Y3SiTe2 (space group C2/c) was studied in r2SCAN+rVV10, where its interband ε2 at 0.5 eV equals 3.4, its interband ε2 at 0.75 eV equals 2.7, its interband ε2 at 1 eV equals 3.6, its interband ε2 at 1.25 eV equals 3.3, its interband ε2 at 1.5 eV equals 7.9 and its interband ε2 at 2 eV equals 7.3. CeNi4Cd (space group F-43m) was studied in DFT-r2SCAN, where its interband ε2 at 0.5 eV equals 75, its interband ε2 at 0.75 eV equals 53, its interband ε2 at 1 eV equals 42, its interband ε2 at 1.25 eV equals 52, its interband ε2 at 1.5 eV equals 40 and its interband ε2 at 2 eV equals 27. Rb2Na(O2)4 (space group C2/m) was studied in DFT-r2SCAN, where its interband ε2 at 3 eV equals 0.00 and its interband ε2 at 5 eV equals 0.03. Co4RhIr (space group Immm) was studied in DFT-r2SCAN, where its interband ε2 at 3 eV equals 19 and its interband ε2 at 5 eV equals 5.8. Within r2SCAN+rVV10, Ba2In2Sb2P (space group P-1) is found to have an interband ε2 at 0.5 eV of 17, an interband ε2 at 0.75 eV of 21, an interband ε2 at 1 eV of 20, an interband ε2 at 1.25 eV of 14, an interband ε2 at 1.5 eV of 12 and an interband ε2 at 2 eV of 12. Within DFT-r2SCAN, Zr4PtZn3 (space group Pmm2) is found to have an interband ε2 at 3 eV of 11 and an interband ε2 at 5 eV of 7.7. Within DFT-r2SCAN, Ca3RuC4 (space group C2/m) is found to have an interband ε2 at 3 eV of 10 and an interband ε2 at 5 eV of 3.4. Within DFT-r2SCAN, C15 LaRu2 (space group Fd-3m) is found to have an interband ε2 at 3 eV of 19 and an interband ε2 at 5 eV of 9.9. Within DFT-r2SCAN, MgAgAl (space group Pnma) is found to have an interband ε2 at 0.5 eV of 59, an interband ε2 at 0.75 eV of 61, an interband ε2 at 1 eV of 44, an interband ε2 at 1.25 eV of 31, an interband ε2 at 1.5 eV of 22 and an interband ε2 at 2 eV of 23. Within DFT-r2SCAN, PdPtAu (space group C2/m) is found to have an interband ε2 at 3 eV of 10 and an interband ε2 at 5 eV of 4.9. Within DFT-r2SCAN, SrPdPtGa2 (space group P4/nmm) is found to have an interband ε2 at 3 eV of 6.4 and an interband ε2 at 5 eV of 4.5. ScNbAl2 (space group P4/mmm) was studied in DFT-r2SCAN, where its interband ε2 at 3 eV equals 14 and its interband ε2 at 5 eV equals 8.6. NbPt2Se3 (space group P2_1/m) was studied in r2SCAN+rVV10, where its interband ε2 at 3 eV equals 13 and its interband ε2 at 5 eV equals 7.8. Within DFT-r2SCAN, Y3Cu4Ge2Si2 (space group Immm) is found to have an interband ε2 at 0.5 eV of 38, an interband ε2 at 0.75 eV of 18, an interband ε2 at 1 eV of 14, an interband ε2 at 1.25 eV of 14, an interband ε2 at 1.5 eV of 15 and an interband ε2 at 2 eV of 18. Au5GaAl (space group Imma) was studied in DFT-r2SCAN, where its interband ε2 at 0.5 eV equals 146, its interband ε2 at 0.75 eV equals 81, its interband ε2 at 1 eV equals 51, its interband ε2 at 1.25 eV equals 34, its interband ε2 at 1.5 eV equals 25 and its interband ε2 at 2 eV equals 12. Within DFT-r2SCAN, CuZnGa (space group F-43m) is found to have an interband ε2 at 0.5 eV of 43, an interband ε2 at 0.75 eV of 33, an interband ε2 at 1 eV of 31, an interband ε2 at 1.25 eV of 12, an interband ε2 at 1.5 eV of 7.3 and an interband ε2 at 2 eV of 7.6.